Calculated properties

## TaTcRuSi (F-43m)
r2SCAN meta-GGA results
E_form: -0.7 eV/atom

## C3H8N10O (P-1)
HSE06 hybrid DFT results
theoretical energy gap: 5.3 eV

## Y2MgZn3 (P-3m1)
r2SCAN meta-GGA results
modulus of rigidity: 36.5 GPa
Young's modulus of elasticity: 92.1 GPa
Poisson coefficient: 0.26
D_calc: 5.31 g/cm^3
K: 64.0 GPa
universal elastic anisotropy index: 0.42

## Ca3MgPa2N6 (C2/m)
r2SCAN shifted to the HSE06 gap results
zero-frequency electronic refractive index: 2.48
high-frequency dielectric constant: 6.17
RI at 589 nm: 2.64
static electronic birefringence: 0.148
Δn(589 nm): 0.164
absorption threshold for vertical transitions at α = 1 μm⁻¹: 2.88 eV

## LuTa7O19 (P-6c2)
r2SCAN meta-GGA results
electron effective mass in the ab plane: 7.1 m_e
electron effective mass me* along the c direction: 1.7 m_e

## CaZn11 (I41/amd)
r2SCAN meta-GGA results
ħω_p: 4.30 eV
r.m.s. Fermi speed: 8.15 ×10⁵ m/s
electrical resistivity times electron MFP: 23.3 ×10⁻¹⁶ Ω m²
lowest plasma frequency ωp: 3.94 eV
largest principal value of ωp: 4.46 eV
best-axis ρλ: 21.9 ×10⁻¹⁶ Ω m²

## Ag2CuCoO4 (P2/m)
r2SCAN+U results
magnetization M: 0.0 μB per atom

## Mg14TiVO16 (P4/mmm)
HSE06 hybrid DFT results
size of the largest magnetic moment inside any vanadium atomic sphere: 2.20 Bohr magnetons
size of the largest magnetic moment inside any titanium atomic sphere: 1.29 Bohr magnetons

## RaFeTeO6 (P312)
r2SCAN+U results
magnitude of the Fe spin magnetic moment with spin-orbit coupling: 3.42 Bohr magnetons
total spin magnetization with SOC: 4.00 μB per formula unit

## NbNi3Zn2 (P4/mmm)
r2SCAN meta-GGA results
unscreened intraband plasma energy: 5.08 eV
lowest principal unscreened plasma frequency: 4.73 eV
lowest plasmon excitation energy: 14.12 eV
−ε′/ε″ (633 nm): 0.44
solar absorptance at zero transmittance: 37 %
luminous transmittance T_lum for a 10 nm thin film: 26 %

## Cs4Cd3F10 (I4/mmm)
r2SCAN meta-GGA results
E_form: -2.8 eV/atom

## Cu3MnO6 (Cmmm)
r2SCAN+U results
closest Cu–O contact distance: 1.80 Å
closest Mn–O contact distance: 1.96 Å

## Rb4HgBi2 (R-3m)
r2SCAN+rVV10 results
theoretical energy gap: 0.7 eV

## ordered K1.5Li0.5CrO4 (P-3m1)
r2SCAN meta-GGA results
energy offset between the first and second valence bands: 0.00 eV

## CsMnF4·2H2O (C2/c)
r2SCAN+U results
Cs 5p PDOS per atom integrated over occupied states: 6.0
barycentre of the filled part of the Cs 5p band referenced to the valence band edge Ev: -6.05 eV
Mn 3d PDOS per atom integrated over occupied states: 4.8
barycentre of the filled part of the Mn 3d band referenced to the valence band edge Ev: -3.42 eV
O 2p PDOS per atom integrated over occupied states: 5.1
barycentre of the filled part of the O 2p band referenced to the valence band edge Ev: -4.09 eV

## MnTi2Te6 (P-3m1)
HSE06 hybrid DFT results
theoretical energy gap: 0.0 eV

## Cr4Al3 (I4/mmm)
r2SCAN meta-GGA results
magnetization M: 0.0 μB per atom

## Li4Cu3AcF12 (Im-3)
r2SCAN meta-GGA results
average volume per atom: 11 Å³/atom

## SrAu3Sb2 (P-1), 121Sb Mössbauer spectrum
r2SCAN+rVV10 results
mean IS (vs. InSb): 0.07 mm/s

## SrGeMoO5 (C2/c)
r2SCAN+U results
remark: elastically unstable
D_calc: 5.19 g/cm^3

## Ba5AuZn4 (P4/mmm)
r2SCAN meta-GGA results
D(EF) with spin-orbit interaction: 0.85 per eV per atom

## SnP4O12 (C2/c)
r2SCAN meta-GGA results
density of states effective mass for electrons: 0.70 m_e
Nc at 300 K: 1.5e+19 cm^-3
energy difference between the first and second conduction bands: 1.33 eV
mh: 11 m_e
mh* (DOS): 12 m_e
effective DOS Nv (T = 300 K): 1e+21 cm^-3

## HfNiSb (P-6m2)
r2SCAN meta-GGA results
resistivity–mean free path product along the worst axis: 14.8 ×10⁻¹⁶ Ω m²

## TiCuAuAl (F-43m), recoil-free γ-ray resonance absorption by gold-197
r2SCAN meta-GGA results
quadrupole splitting ΔEQ of Au: 0.00 mm/s